Simulation summary

Q: What does RPBE give for MgSeO (R3) (remark: doubtful)?
A: The mh* (harmonic average over directions) is 1.142 m_0.

Task: estimate the PET-OMAD-S (machine-learned potential) result for GaMoAs (I4mm, #107).
Answer: bulk modulus 157 GPa

Q: What does PBEsol+D3 give for MgBaLi4Si2 (Pmm2, #25) (under biaxial strain of -3.6% in the (100) plane) (remark: doubtful: the average over energy may be far from the value at the Fermi level itself, and can even change the other way)?
A: The DOS within ~0.2 eV of EF is 0.162 states/eV per atom.

Task: estimate the LAK result for Hf2PbSrO6 (Pmm2, #25) (in the BaPbHf2O6 lattice) (remark: doubtful).
Answer: mh* (harmonic average over directions) 1.763 m_0

Task: estimate the MACE-MPA-0 (machine-learned potential) result for Zr2GeSiO8 (Pmmm).
Answer: formation enthalpy -2.7 eV atom⁻¹

Task: estimate the DFT (PBE) result for Ga3Mn6MgAs3 (P-6m2, #187).
Answer: V/N 15 Å³/atom

Task: estimate the DFT (PBEsol) result for InHgPt (P3m1, #156) (P3m1 configuration, 67% heteroatomic pairs).
Answer: formation enthalpy -0.2 eV atom⁻¹

Q: What does revTPSS give for NbAlO4 (I-4m2, #119)?
A: The mh* (harmonic average over directions) is 2.566 m_0.

Q: What does DFT (PBEsol) give for GaTlTe2 (I4/mcm, #140)?
A: The formation enthalpy is -0.3 eV atom⁻¹.

Q: What does WC give for LuLaO3 (P3m1, #156) (remark: doubtful)?
A: The effective mass of electrons is 1.44 m_0.

Q: What does DFT (PBE) give for Zr3TiSe8 (I-42m) (remark: doubtful: the gap is so narrow that the bands may be inverted)?
A: The mh* (harmonic average over directions) is 0.309 m_0.

Task: estimate the DFT-LDA result for ZnMgSe2 (P3m1, #156) (remark: doubtful: it includes the strain energy of another functional's geometry).
Answer: formation enthalpy -0.9 eV atom⁻¹

Task: estimate the PBE+D3 result for K2CuSb (Cmcm) (-1% biaxial strain in the (001) plane).
Answer: computed direct gap Eg,dir 1.246 eV

Q: What does DFT (PBEsol) give for IrTaO4 (P21/c, #14) (at a pressure of 20 GPa) (remark: doubtful: the gap is so narrow that the bands may be inverted)?
A: The mh* (harmonic average over directions) is 0.936 m_0.

Q: What does HSEsol give for MgSnCdO3 (Pmm2, #25) (at a pressure of 12 GPa)?
A: The computed direct gap Eg,dir is 1.463 eV.

Q: What does PET-OMat-S (machine-learned potential) give for Fe5Mn (P2/m, #10) (under biaxial strain of -1% in the (010) plane)?
A: The V/N is 11 Å³/atom.

Q: What does rev-vdW-DF2 give for NiFeBr4 (C2/m, #12) (in the FeNiCl4 lattice)?
A: The average nearest-neighbor distance is 2.482 Å and the mean distance d_avg of the 3 nearest atoms from the Br site is 2.497 Å.

Task: estimate the LDA (VWN) result for CoNiRuTa (Pmmm, #47).
Answer: magnetic moment per atom 0.2 μ_B/atom

Task: estimate the PBE+D3(BJ) result for Ga2Au2SSe3 (P3m1, #156).
Answer: formation enthalpy -0.1 eV atom⁻¹

Task: estimate the DFT (PBE) result for Mo5W3N8 (P3m1, #156).
Answer: DOS within ~0.4 eV of EF 0.382 states/eV per atom

Task: estimate the DFT (PBEsol) result for Hf2PbBaS6 (P4/mmm, #123).
Answer: effective mass of electrons 0.24 m_0

Task: estimate the DFT (PBEsol) result for MnRbPBr (Cc, #9) (remark: not the ground state).
Answer: mean distance d_avg of the 2 nearest atoms from the Mn site 2.155 Å

Q: What does r2SCAN meta-GGA give for CdSnSSe (R3m, #160)?
A: The formation enthalpy is -0.5 eV atom⁻¹.

Task: estimate the DFT (PBE) result for NbMoN2 (R-3m, #166).
Answer: V/N 10 Å³/atom